Simulation summary

| crystal | space group | method | result |
|---|---|---|---|
| U2PaCs2S6 | C2/m, no. 12 | r²SCAN+rVV10 | average Bader charge of Cs 0.81 e; average Bader charge of Pa 2.16 e; average Bader charge of U 1.95 e; average Bader charge of S -1.28 e |
| PdNa2Te2 | Cmc2_1, no. 36 | r²SCAN+rVV10 | average Bader charge of Na 0.84 e; average Bader charge of Pd -0.29 e; average Bader charge of Te -0.70 e |